Calculated properties

Formula; Symmetry; Case; Method; Remark; Result
GaTiMg2; P4/mmm; neutral interstitial xenon, 32-atom cell; PBEsol; -; electronic DOS in a window of about ±0.4 eV centered on the Fermi energy 0.602 states/eV per atom
In4ZnCa; -; (110)-cut slab, about 13 Å thick (on the ordered crystal's own axes), with Mg for the outermost Ca; PBEsol; -; "mean distance to the closest neighbouring atom 2.860 Å; geometric thickness (center to center of the outermost atoms) 12.25 Å; separation between a replacement atom and the closest atom in the rest of the thin film 2.980 Å"
Al6ZnAg3(10-10) surface; P-3m1; 5.1 Å film; PBEsol; -; "mean distance to the closest neighbouring atom 2.582 Å; film thickness (nucleus to nucleus) 4.585 Å; shortest interatomic distance d_min 2.553 Å"
NiAsO4(100) surface; I4_1md; 9.3 Å film; PBEsol; -; work function 7.1 eV
CuScGe(10-10) surface; P-62m; 11.1 Å film; PBEsol; -; electronic DOS in a window of about ±0.2 eV centered on the Fermi energy 0.332 states/eV per atom
PtCa2O4(100) surface; Pbam; 8.6 Å film; r2SCAN+rVV10; -; IP 4.4 eV
CuPt-ordered InP0.5As0.5; -; -; PBEsol; doubtful: the gap is so narrow that the bands may be crossed or inverted; theoretical bandgap 0.0 eV
Ir3Ge; I4/mcm; ruthenium substituting for iridium (12-fold site), 16.7% Ru; PBEsol; -; electronic DOS in a window of about ±0.4 eV centered on the Fermi energy 0.862 states/eV per atom